We ran r2SCAN meta-GGA on La₂ZnPtO₆ (R3̄, #148) and found that its theoretical E_gap is 2.20 eV.
When LaZnPO (R3̄m, #166) (-1.5% strain applied along the [112̄0] axis) is calculated with HSE06 hybrid DFT, the theoretical E_gap is 1.96 eV. Measurements on unstrained LaZnPO (phase not stated) find an optical gap of 1.7 eV (direct allowed; weak absorption tail below 3 eV, assigned with bulk data and calculations, optical absorption).
We ran HSE06 hybrid DFT on MgSc₂GeO₆ (R3̄, #148) and found that its theoretical E_gap is 6.64 eV.
When In2GaAlP4 (P-4m2) is calculated with HSE06 hybrid DFT, the theoretical E_gap is 2.16 eV. When Al0.25Ga0.25In0.5P (alloy, F-43m) is measured, the band gap is 2.25 eV (disordered alloy, at direct-indirect crossover composition).
When HgZn7S6Te2 (P3m1) (+3% biaxial strain in the (0001) plane) is calculated with DFT (PBEsol), the theoretical E_gap is 0.15 eV.
When CsScS₂ (R3̄m, #166) is calculated with evGW0@r2SCAN, the theoretical E_gap is 3.48 eV.
We ran HSE06 hybrid DFT on Fr₃CsPt₂H₄ (Amm2, #38) (ε_biax = +3% in the (100) plane) and found that its theoretical E_gap is 2.02 eV.
When GaAl₂P₃ (C222₁, #20) is calculated with HSE06 hybrid DFT, the theoretical E_gap is 2.30 eV.